Calculated properties

Task: estimate the transition-state theory with Eckart tunneling on PW6B95-D3(BJ)//ωB97X-D3(BJ) result for the gas-phase reaction Hf(MeCp)2(CH3)2 + cyclo[CH2SiH2CH2SiH2] → Hf(CH2SiH2CH2SiH2(cyclo[CHCHCHCHC(CH3)]))(MeCp)(CH3)2 (second reactant: a molecular model of a carbosilane ring of two Si; surface modeled: a low-k organosilicate) (remark: not checked against measurements; another of the model's groups binds in the highest saddle, which may lie too low; part of the path wasn't followed, so the barrier may be higher).
Answer: log10(k∞/cm³ molecule⁻¹ s⁻¹) at 100 °C -44.2, log10(k∞/cm³ molecule⁻¹ s⁻¹) at 200 °C -38.3, log10(k∞/cm³ molecule⁻¹ s⁻¹) at 300 °C -34.4 and log10(k∞/cm³ molecule⁻¹ s⁻¹) at 400 °C -31.7

Q: What does r2SCAN with semicore states give for a Ga atom (bonded to 5 O at 1.84 to 2.18 Å) in amorphous In-Ga oxide (In:Ga = 1:1) (defect-free, quenched sample 8) (remark: such values missed their lab check; a learned potential made the glass)?
A: The gallium-71 quadrupolar coupling C_Q is 17.2 MHz.

Q: What does PBEsol ΔSCF on r2SCAN geometries give for the (B_Ga + Li_i) complex in wurtzite GaN (charge +1, atom: Li with 5 N at 1.87 to 2.29 Å, 1 B at 2.11 Å and 5 Ga at 2.25 to 2.54 Å, part of the defect) (remark: such values missed their lab check, which had only other elements)?
A: The Li 1s core-level binding energy shift relative to substitutional Li on the Ga site in charge state -2 is 3.55 eV.

Task: estimate the RPBE at r2SCAN's lattice result for the (Ag_Cd + H_i) complex in zinc-blende CdTe (F-43m, cubic) (charge 0, C3v symmetry, local vibrational mode: the 2nd highest of 2, a bend or wag of H across its bonds to Te and Ag, 2-fold degenerate).
Answer: harmonic vibrational frequency (64-site supercell, single k-point) 380 1/cm

Task: estimate the r2SCAN ΔSCF result for the (C_B + C_B) complex in c-BN (charge 0, atom: N with 3 B at 1.48 to 1.49 Å, 2.3 Å from the defect) (remark: such values missed their lab check).
Answer: N 1s core-level binding energy shift from the defect-free crystal -2.11 eV, N 1s initial-state CLS vs. defect-free bulk -2.15 eV and core-hole screening component of the nitrogen 1s XPS chemical shift vs. the defect-free crystal 0.04 eV

Task: estimate the PBE0-D3(BJ)//ωB97X-D3(BJ) result for the product complex of the vapor-phase ligand redistribution InCl3 + In(CH3)3 → In(CH3)Cl2 + In(CH3)2Cl (singlet) (remark: not checked against measurements).
Answer: ΔH_298 with respect to the isolated reactants -196.4 kJ mol⁻¹

Task: estimate the r2SCAN+rVV10 result for the reaction Si-O + CH3OH → Si-OCH3 + H-O of one molecule with one Si-O bond in Si27C18O45H54 model of porous organosilicate glass (SiCOH) with two methyls for every three silicon atoms (at one 1.62 Å bond picked as typical, with the attacked Si bonded to 3 O and 1 C, and the leaving O to 2 Si at an angle of 150° to the bond, in the product) (remark: the glass is a bond-switching model).
Answer: net Bader charge of the silicon atom under attack 3.14 e, partial charge (Bader) on the leaving O -1.50 e, net atomic charge of the molecule's O from Bader analysis -1.38 e and net Bader charge on the transferring H 0.68 e

Q: What does rev-vdW-DF2//r2SCAN+rVV10 give for the reaction H2O(g) + H* → OH* + H2(g) (exchange with a surface group; the molecule's H atom bonds to the surface group's H atom, and the rest of the molecule stays on the surface) at a surface Al atom on otherwise clean (10-10)-oriented AlN surface (1.23 nm² cell) (remark: not checked against measurements)?
A: The energy of adsorption before reaction, with negative values for bound states is -1.42 eV, the reaction energy with both reactants and products at infinite separation is -1.17 eV, the energy change from separated reactants to products still adsorbed on the surface is -1.37 eV and the energy cost of desorbing the gaseous product from the surface is 0.20 eV.

Q: What does GGA-PBEsol give for Zn_2/F-TiN(111) (full F layer on the next N sites) (lowest form found, unreacted with the surface) (remark: the same calculation in r2SCAN+rVV10 missed its lab check; an idealized termination)?
A: The −E_form per atom of the adsorbed cluster, relative to isolated adatoms (positive = stable) is 0.07 eV, the single-atom removal energy, referenced to an isolated adatom on the surface is 0.13 eV, the ΔE per atom relative to bulk metal is 1.50 eV and the cohesive energy per atom of the adsorbed cluster, including its bonding to the surface, vs. free atoms (positive = bound) is 0.09 eV.

Q: What does r²SCAN give for the (Ga_In + Si_In) complex in cubic In2O3 (charge +1, C1 symmetry, local vibrational mode: the highest of 4 found about its light atoms, mainly a stretch of O-Si)?
A: The modal KE fraction (O neighbour, 1.67 Å from defect Si) is 0.66, the mode kinetic energy fraction on the defect Si is 0.27, the modal KE fraction (O neighbour, 1.70 Å from defect Si) is 0.02 and the angle of the mode eigenvector to a ⟨111⟩ axis at the defect's silicon atom is 16 degrees.

Q: What does r2SCAN+rVV10//rev-vdW-DF2 give for solid Zr(C15H27N2)(C7H7) (C15H27N2 has SMILES CC(C)(C)c1nc(C(C)(C)C)c(C(C)(C)C)[n-]1, C7H7 has SMILES C1=CC=C[CH-]C=C1) (molecular crystal, space group P21/c, 4 formula units per primitive cell) (remark: the same calculation in rev-vdW-DF2 missed its lab check on differences between like compounds)?
A: The electronic energy change on sublimation (no vibrational terms) is 130.9 kJ mol⁻¹ and the enthalpy of sublimation at 298 K, estimated as the static sublimation energy minus 2RT is 125.9 kJ mol⁻¹.

Q: What does DFT-LDA give for Mn substituting for Si at the Σ5 (310)[001] symmetric tilt grain boundary in fluorite CoSi2 (1.12 solute atoms per nm²) (remark: a lower structure may exist)?
A: The local magnetic moment on the Mn solute is 3.06 μ_B.

Task: estimate the LAK on r2SCAN geometries result for a Zn atom (bonded to 4 O; 3.94 Å from the defect) at an O vacancy holding one H (charge +1; as H on metal; the missing O was bonded to 1 In, 1 Ga and 1 Zn; nearest metals Ga at 1.7 Å, Zn at 1.8 Å, In at 2.3 Å, Zn at 3.4 Å and In at 3.5 Å) in a-InGaZnO (In:Ga:Zn = 5:1:3) (remark: such values missed their lab check; a learned potential made the glass).
Answer: zinc-67 quadrupolar coupling C_Q -22.3 MHz

Task: estimate the RPBE//rev-vdW-DF2 result for the dissociative step H2* → 2 H* on the Ru(10-15) slab precovered to 1.8 dmpd nm⁻² (1.69 nm² cell, dmpd: 2,4-dimethylpentadienyl) (remark: an adsorbed state may be short-lived; it may split as it lands).
Answer: intrinsic activation energy of the surface step, from the adsorbed reactant 0.00 eV

Task: estimate the r2SCAN with a full core hole result for an O atom (neighbours Ga at 1.89 Å (which has 4 O), Ga at 1.96 Å (4 O), Ga at 1.98 Å (4 O), Zn at 2.19 Å (4 O); 3.83 Å from the defect) at an O vacancy (charge +2; the missing O was bonded to 3 Ga; nearest metals Ga at 2.4 Å, Ga at 2.8 Å, Ga at 2.9 Å, Ga at 3.2 Å and Ga at 3.3 Å) in a-InGaZnO (In:Ga:Zn = 1:4:1) (remark: such values missed their lab check; a learned potential made the glass; includes a lasting rearrangement of the glass).
Answer: O K-edge XANES onset shift (same atom, with defect minus without) 0.17 eV and shift in the center of gravity of the O K-edge absorption relative to the same atom without the defect -0.26 eV

Task: estimate the HSE result for Co_Ti in antiferrodistortive O3SrTi (charge 0, spin 1/2, about C1 symmetry, nucleus: Co with 6 O at 1.82 to 1.95 Å, part of the defect and with the most spin) (remark: transition-metal guests' couplings missed their lab check; some of the distortion may be the host's own; the orbital term is left out, and may be large).
Answer: ⁵⁹Co principal hyperfine coupling constant (smallest in magnitude) 47.9 MHz, principal component of A(⁵⁹Co) with intermediate magnitude 88.4 MHz, ⁵⁹Co principal hyperfine coupling constant of largest magnitude -475 MHz and core-polarisation part of A_iso(⁵⁹Co) -265 MHz